First-principles data

Calculations on Co4NiVS8 (cobalt nickel vanadium sulfide) (R3m) with MACE-MPA-0 (machine-learned potential) yield a shear modulus (Hill average) of 43.66 GPa, a Young's modulus (Hill average) of 116.3 GPa, an elastic constant C11 of 181.3 GPa, an elastic constant C12 of 87.36 GPa, an elastic constant C13 of 83.46 GPa and an elastic constant C33 of 169.6 GPa.
With PET-OMat-S (machine-learned potential), we obtain for Sc4RuAg3 (P4/mmm) a shear modulus (Hill average) of 35.75 GPa, a Young's modulus (Hill average) of 94.64 GPa, an elastic constant C11 of 136.2 GPa, an elastic constant C12 of 67.56 GPa, an elastic constant C13 of 71.79 GPa and an elastic constant C33 of 112.7 GPa.
Calculations on CdHg7S6Se2 (P3m1) with Stillinger-Weber (force field) yield a shear modulus (Hill average) of 24.35 GPa, a Young's modulus (Hill average) of 64.71 GPa, an elastic constant C11 of 97.55 GPa, an elastic constant C12 of 47.83 GPa, an elastic constant C13 of 43.46 GPa and an elastic constant C33 of 102.1 GPa.
Calculations on RbMg3CdP3 (rubidium magnesium cadmium phosphide) (Pmm2) with PET-OMat-S (machine-learned potential) yield a shear modulus (Hill average) of 15.96 GPa, a Young's modulus (Hill average) of 40.53 GPa, a Poisson's ratio (Hill average) of 0.270, a longitudinal speed of sound in a polycrystal of 4.087 km/s, a transverse speed of sound in a polycrystal of 2.295 km/s and an elastic Debye temperature of 260.3 K.
With EAM (force field), we obtain for FeCo3Ni3 (Cm) a shear modulus (Hill average) of 66.79 GPa, a Young's modulus (Hill average) of 177.2 GPa, a Poisson's ratio (Hill average) of 0.326, a longitudinal speed of sound in a polycrystal of 5.442 km/s, a transverse speed of sound in a polycrystal of 2.763 km/s and an elastic Debye temperature of 413.5 K.
Calculations on Sr3SnSe (strontium tin selenide) (Pm-3m) with DFT (LDA) yield a shear modulus (Hill average) of 21.55 GPa, a Young's modulus (Hill average) of 54.13 GPa, an elastic constant C11 of 97.20 GPa, an elastic constant C12 of 6.81 GPa, an elastic constant C44 of 12.47 GPa and a Poisson's ratio (Hill average) of 0.256.
With DFT (r2SCAN), we obtain for Mg5PbSSe5 (R3) a shear modulus (Hill average) of 13.51 GPa, a Young's modulus (Hill average) of 36.84 GPa, an elastic constant C11 of 66.56 GPa, an elastic constant C12 of 42.84 GPa and an elastic constant C13 of 34.05 GPa.
With DFT (r2SCAN), we obtain for TaRhCoZn intermetallic (F-43m) (remark: doubtful: the cell is unstable against strain in DFT) a shear modulus (Hill average) of 73.87 GPa, a Young's modulus (Hill average) of 198.1 GPa, an elastic constant C11 of 258.2 GPa, an elastic constant C12 of 182.3 GPa, an elastic constant C44 of 115.2 GPa and a Poisson's ratio (Hill average) of 0.341.
Calculations on In5AlP4Sb2 (P3m1) (on the lattice of In5AlAs4Sb2) with PET-OMAD-S (machine-learned potential) yield a shear modulus (Hill average) of 23.77 GPa, a Young's modulus (Hill average) of 59.42 GPa, an elastic constant C11 of 71.76 GPa, an elastic constant C12 of 23.37 GPa, an elastic constant C13 of 19.85 GPa and an elastic constant C33 of 87.56 GPa.
With PET-MAD-S 1.6 (machine-learned potential), we obtain for Al3Y3AgCuCd (P-6) a shear modulus (Hill average) of 37.16 GPa, a Young's modulus (Hill average) of 94.88 GPa, an elastic constant C11 of 111.0 GPa, an elastic constant C12 of 38.15 GPa, an elastic constant C13 of 60.65 GPa and an elastic constant C33 of 96.30 GPa.
With EAM (force field), we obtain for Fe2Pd5 intermetallic (Immm) a shear modulus (Hill average) of 55.37 GPa, a Young's modulus (Hill average) of 151.7 GPa, a Poisson's ratio (Hill average) of 0.370, a longitudinal speed of sound in a polycrystal of 4.940 km/s, a transverse speed of sound in a polycrystal of 2.245 km/s and an elastic Debye temperature of 313.4 K.
Calculations on Ba2HgAs2 (barium mercury arsenide) (Cmc21) with PET-OMat-S (machine-learned potential) yield a shear modulus (Hill average) of 16.37 GPa, a Young's modulus (Hill average) of 42.22 GPa, a Poisson's ratio (Hill average) of 0.289, a longitudinal speed of sound in a polycrystal of 2.994 km/s, a transverse speed of sound in a polycrystal of 1.630 km/s and an elastic Debye temperature of 167.6 K.
With PET-OMat-S (machine-learned potential), we obtain for Ta2V2CrRh intermetallic (Cm) a shear modulus (Hill average) of 74.07 GPa, a Young's modulus (Hill average) of 198.6 GPa, a highest zone-centre vibration of the computed cell of 288.3 cm⁻¹, an energy relative to the Amm2 order of 12.69 meV/atom, a Poisson's ratio (Hill average) of 0.341 and a longitudinal speed of sound in a polycrystal of 5.161 km/s.
With MACE-MPA-0 (machine-learned potential), we obtain for MnCr2Co3 (C2/m) a shear modulus (Hill average) of 104.3 GPa, a Young's modulus (Hill average) of 262.2 GPa, a Poisson's ratio (Hill average) of 0.257, a longitudinal speed of sound in a polycrystal of 6.127 km/s, a transverse speed of sound in a polycrystal of 3.503 km/s and an elastic Debye temperature of 522.1 K.
With PET-OMat-S (machine-learned potential), we obtain for MnFe7 intermetallic (Im-3m) a shear modulus (Hill average) of 82.70 GPa, a Young's modulus (Hill average) of 207.7 GPa, an elastic constant C11 of 222.1 GPa, an elastic constant C12 of 101.4 GPa, an elastic constant C44 of 102.2 GPa and a Poisson's ratio (Hill average) of 0.256.
Calculations on SrCaY2O8 (strontium calcium yttrium oxide) (Cm) with MACE-MPA-0 (machine-learned potential) yield a shear modulus (Hill average) of 32.01 GPa, a Young's modulus (Hill average) of 85.30 GPa, a Poisson's ratio (Hill average) of 0.333, a longitudinal speed of sound in a polycrystal of 5.606 km/s, a transverse speed of sound in a polycrystal of 2.808 km/s and an elastic Debye temperature of 382.1 K.
With DFT (LDA), we obtain for CdSe (cadmium selenide) (P63/mmc) (started as C2/m) a shear modulus (Hill average) of 14.89 GPa, a Young's modulus (Hill average) of 41.38 GPa, an elastic constant C11 of 86.02 GPa, an elastic constant C12 of 70.51 GPa, an elastic constant C13 of 36.60 GPa and an elastic constant C33 of 102.7 GPa. As measured, CdSe (P63mc) has a shear modulus of 15.3 GPa and a Young's modulus of 50 GPa.
With PET-OMat-S (machine-learned potential), we obtain for AgLiCdSiSe4 (I-4) a shear modulus (Hill average) of 16.39 GPa, a Young's modulus (Hill average) of 43.17 GPa, an elastic constant C11 of 55.63 GPa, an elastic constant C12 of 35.68 GPa, an elastic constant C13 of 30.38 GPa and an elastic constant C33 of 50.66 GPa.
Calculations on TiVMo2N4 (titanium vanadium molybdenum nitride) (P3m1) with PET-MAD-S 1.6 (machine-learned potential) yield a shear modulus (Hill average) of 180.5 GPa, a Young's modulus (Hill average) of 448.6 GPa, an elastic constant C11 of 457.0 GPa, an elastic constant C12 of 155.9 GPa, an elastic constant C13 of 209.9 GPa and an elastic constant C33 of 589.0 GPa.
Calculations on ZrPd2NiSi4 (Pm) with MACE-MPA-0 (machine-learned potential) yield a shear modulus (Hill average) of 50.98 GPa, a Young's modulus (Hill average) of 135.2 GPa, a Poisson's ratio (Hill average) of 0.326, a longitudinal speed of sound in a polycrystal of 5.449 km/s, a transverse speed of sound in a polycrystal of 2.766 km/s and an elastic Debye temperature of 375.9 K.
Calculations on MgHg4S4Se (Imm2) with DFT-PBEsol yield a shear modulus (Hill average) of 15.51 GPa, a Young's modulus (Hill average) of 42.70 GPa, a Poisson's ratio (Hill average) of 0.376, a longitudinal speed of sound in a polycrystal of 3.410 km/s, a transverse speed of sound in a polycrystal of 1.519 km/s and an elastic Debye temperature of 173.3 K.
With DFT (r2SCAN), we obtain for CaZn2O3 (calcium zinc oxide) (Immm) (on the lattice of SrZn2O3) a shear modulus (Hill average) of 39.91 GPa, a Young's modulus (Hill average) of 106.2 GPa, a Poisson's ratio (Hill average) of 0.330, a longitudinal speed of sound in a polycrystal of 5.650 km/s and a transverse speed of sound in a polycrystal of 2.848 km/s.
With PET-OMAD-S (machine-learned potential), we obtain for Li2CdMg (F-43m) a shear modulus (Hill average) of 14.89 GPa, a Young's modulus (Hill average) of 38.68 GPa, an elastic constant C11 of 38.65 GPa, an elastic constant C12 of 28.73 GPa, an elastic constant C44 of 29.80 GPa and a Poisson's ratio (Hill average) of 0.299.
With PET-OMat-S (machine-learned potential), we obtain for Mo4GeC2P (P-6m2) a shear modulus (Hill average) of 91.20 GPa, a Young's modulus (Hill average) of 238.8 GPa, an elastic constant C11 of 288.6 GPa, an elastic constant C12 of 132.9 GPa, an elastic constant C13 of 175.9 GPa and an elastic constant C33 of 359.7 GPa.